First-principles data

Y₂MgCu₂ in P4/mbm / a calculation of the electrons' pair interaction (RPA screening on LDA's bands) / dimensionless screened Coulomb repulsion μ: 0.41
HfNi₄Pd in F4̄3m / a calculation of the electrons' pair interaction (RPA screening on LDA's bands) / dimensionless screened Coulomb repulsion μ: 0.45
ordered TbSe₀.₅S₀.₅ in I4₁/amd / a calculation of the electrons' pair interaction (RPA screening on LDA's bands) / dimensionless screened Coulomb repulsion μ: 0.24